| formula | case | theory | remark | result |
|---|---|---|---|---|
| Si–Ge oxidation by HO₂⁻(aq) in SiGe modeled as the Si(GeH₃)₂(OH)-GeH₃ cluster | 3 extra explicit H2O, [etchant] = 1 M, multistep oxidation pathway | PBE0-D3(BJ)/SMD//B3LYP-D4 | this method missed its lab check; the change with temperature is unreliable; ωB97M-V's barriers for Ge and SiGe are far above those from measured etch rates | lg(k/s⁻¹) per bond from Eyring theory at 80 °C and c(etchant) = 1 mol/L 5.7 |
| breaking of the Si-N bond by OH⁻(aq) in SiN_x modeled as the cluster Si(NH₂)₂F-NHSiH₃ | 1 further explicit water, etchant at 1 mol/L, associative path | r2SCAN-D4/SMD//B3LYP-D4 | this method missed its lab check; the change with temperature is unreliable; with so few waters the separated reactants lie too high, so the etchant seems too reactive; ωB97M-V's Si-N barriers are far below those from measured etch rates | lg(k/s⁻¹) per bond from Eyring theory at 80 °C and c(etchant) = 1 mol/L 6.3 |
| aqueous cleavage of the Si-P bond of SiH2(OH)-PH2 (a cluster model of phosphorus-doped silicon) by HF2⁻ | associative pathway, 3 additional explicit waters, etchant concentration 1 mol/L | DLPNO-CCSD(T)/CBS//B3LYP-D4 plus ωB97M-V/SMD solvation | this method missed its lab check; the change with temperature is unreliable; rough, as its top isn't a saddle | lg(k/s⁻¹) per bond from Eyring theory at 80 °C and c(etchant) = 1 mol/L 3.6 |
| aqueous-phase hydrolysis of the W-O linkage by H₃O⁺ in the WO₂(OH)-OWO₂OH cluster representing WO₃ | 3 additional explicit water molecules, 1 M etchant, hydrolysis | LC-ωPBE-D3(BJ)/SMD//B3LYP-D4 | this method missed its lab check; the change with temperature is unreliable; probably too high, as the hydronium must stay beside the bond; the metal has fewer neighbors than in many solids, so may react far more easily than its film; the metal may hold too few waters; ωB97M-V's barriers on metals are below measured ones; forms with a further bridge, which can be much lower, were left out | lg(k/s⁻¹) per bond from Eyring theory at 80 °C and c(etchant) = 1 mol/L 3.8; lg(k/s⁻¹) per bond from Eyring theory at 160 °C and c(etchant) = 1 mol/L 3.3 |
| HF-assisted SiF₃-NHSiH₃ + H2O reaction (aqueous Si–N cleavage, silicon nitride cluster model) | associative pathway, 3 additional explicit waters, etchant concentration 1 mol/L | r2SCAN-D4/SMD//B3LYP-D4 | this method missed its lab check; the change with temperature is unreliable; another path, with a much lower barrier, may be taken instead; rough, as its top isn't a saddle; ωB97M-V's Si-N barriers are far below those from measured etch rates | lg(k/s⁻¹) per bond from Eyring theory at 80 °C and c(etchant) = 1 mol/L 7.5 |
| water-induced splitting of the Si–N linkage of Si(NH₂)₂F-NHSiH₃ (a molecular model of silicon nitride) in aqueous media | +2 explicit H2O, pure H2O, associative | r2SCAN-D4/SMD//B3LYP-D4 | this method missed its lab check; the change with temperature is unreliable; ωB97M-V's Si-N barriers are far below those from measured etch rates | log10 of the Eyring rate constant per bond (s⁻¹) in pure water at 80 °C 4.8; log10 of the Eyring rate constant per bond (s⁻¹) in pure water at 160 °C 4.4 |
| aqueous-phase Ge–H bond breaking by F⁻ attack on a Ge(GeH₃)₂F–H cluster representing germanium | associative pathway, 3 additional explicit waters, etchant concentration 1 mol/L | ωB97M-V/C-PCM//B3LYP-D4 | this method missed its lab check; the change with temperature is unreliable; ωB97M-V's barriers for Ge and SiGe are far above those from measured etch rates | lg(k/s⁻¹) per bond from Eyring theory at 80 °C and c(etchant) = 1 mol/L -11.9 |
| aqueous cleavage of the Si-O bond of Si(OH)3-OAl(OH)3⁻ (a cluster model of a silicate of Al) by HF with H3O⁺ | microsolvated by 3 additional H2O, c(preassociated etchant) = 1 mol/L, associative path | ωB97M-V/C-PCM//B3LYP-D4 | this method missed its lab check; the change with temperature is unreliable; the metal has fewer neighbors than in many solids, so may react far more easily than its film; the metal may hold too few waters; forms with a further bridge, which can be much lower, were left out | log10 of the reaction rate per bond in 1/s from the Eyring equation at 80 °C with the preassociated etchant complex at 1 M 3.5 |
| aqueous cleavage of the Hf-O bond of Hf(OH)3-OZr(OH)3 (a cluster model of doped or mixed HfO2) by acid hydrolysis with H3O⁺ | 3 additional explicit water molecules, 1 M etchant, hydrolysis | LC-ωPBE-D3(BJ)/SMD//B3LYP-D4 | this method missed its lab check; the change with temperature is unreliable; the metal has fewer neighbors than in many solids, so may react far more easily than its film; the metal may hold too few waters; ωB97M-V's barriers on metals are below measured ones; forms with a further bridge, which can be much lower, were left out | lg(k/s⁻¹) per bond from Eyring theory at 80 °C and c(etchant) = 1 mol/L 3.8; lg(k/s⁻¹) per bond from Eyring theory at 160 °C and c(etchant) = 1 mol/L 5.4 |
| reaction WO₂(OH)-OWO₂OH + HO₂⁻ (aq, W-O cleavage, anion O-O bond kept, WO₃ cluster model) | explicit solvation by 3 further H2O, 1 mol dm⁻³ etchant, mechanism in which the metal first coordinates the new ligand | r2SCAN-D4/SMD//B3LYP-D4 | this method missed its lab check; the change with temperature is unreliable; rough, as its top isn't a saddle; the metal has fewer neighbors than in many solids, so may react far more easily than its film; the metal may hold too few waters; ωB97M-V's barriers on metals are below measured ones; forms with a further bridge, which can be much lower, were left out | lg(k/s⁻¹) per bond from Eyring theory at 80 °C and c(etchant) = 1 mol/L 9.2 |
| Si-H scission by H2O (aq., Si(GeH₃)₂F-H cluster for SiGe) | +3 explicit H2O, pure H2O, associative | PBE0-D3(BJ)/SMD//B3LYP-D4 | this method missed its lab check; the change with temperature is unreliable | log10 of the Eyring rate constant per bond (s⁻¹) in pure water at 80 °C 1.5; log10 of the Eyring rate constant per bond (s⁻¹) in pure water at 160 °C 2.1 |
| hydrolytic Si–N scission by H₃O⁺(aq) in SiH₂(NH₂)-NHSiH₃ (H-rich nitride/polysilazane cluster model) | associative pathway, 3 additional explicit waters, etchant concentration 1 mol/L | LC-ωPBE-D3(BJ)/SMD//B3LYP-D4 | this method missed its lab check; the change with temperature is unreliable; probably overstates the barrier, as another protonated group would leave first; rough, as its top isn't a saddle; ωB97M-V's Si-N barriers are far below those from measured etch rates | lg(k/s⁻¹) per bond from Eyring theory at 80 °C and c(etchant) = 1 mol/L 9.2; lg(k/s⁻¹) per bond from Eyring theory at 160 °C and c(etchant) = 1 mol/L 10.0 |
| the aqueous cleavage of the Zr-N bond of Zr(OH)3-NH2 (a cluster model of the oxidised surface of a nitride of Zr) by water | 3 further explicit waters, in pure water, hydrolysis | ωB97M-V/C-PCM//B3LYP-D4 | this method missed its lab check; the change with temperature is unreliable; the metal has fewer neighbors than in many solids, so may react far more easily than its film; the metal may hold too few waters; ωB97M-V's barriers on metals are below measured ones | log10 of the Eyring rate constant per bond (s⁻¹) in pure water at 80 °C 4.8; log10 of the Eyring rate constant per bond (s⁻¹) in pure water at 160 °C 6.2 |
| Ge–O bond-breaking reaction Ge(OH)₃-OSi(OH)₃ + F⁻ in water (SiGe oxide cluster model) | associative pathway, 3 additional explicit waters, etchant concentration 1 mol/L | ωB97M-V/C-PCM//B3LYP-D4 | this method missed its lab check; the change with temperature is unreliable | lg(k/s⁻¹) per bond from Eyring theory at 80 °C and c(etchant) = 1 mol/L 3.0 |
| the aqueous cleavage of the In-N bond of In(OH)2(H2O)-NH2 (a cluster model of InN) by OH⁻ | 3 further explicit waters, etchant at 1 mol/L, hydrolysis | LC-ωPBE-D3(BJ)/SMD//B3LYP-D4 | this method missed its lab check; the change with temperature is unreliable; the metal has fewer neighbors than in many solids, so may react far more easily than its film; the metal may hold too few waters; ωB97M-V's barriers on metals are below measured ones | lg(k/s⁻¹) per bond from Eyring theory at 80 °C and c(etchant) = 1 mol/L 8.8 |
| aqueous cleavage of the Ti-N bond of Ti(NH2)3-NHTi(NH2)3 (a cluster model of a nitrogen-rich nitride of Ti) by H2O2 (keeping its O-O bond) | explicit solvation by 3 further H2O, 1 mol dm⁻³ etchant, mechanism in which the metal first coordinates the new ligand | LC-ωPBE-D3(BJ)/SMD//B3LYP-D4 | this method missed its lab check; the change with temperature is unreliable; another path, with a much lower barrier, may be taken instead; the metal has fewer neighbors than in many solids, so may react far more easily than its film; the metal may hold too few waters; ωB97M-V's barriers on metals are below measured ones; forms with a further bridge, which can be much lower, were left out | lg(k/s⁻¹) per bond from Eyring theory at 80 °C and c(etchant) = 1 mol/L 6.0 |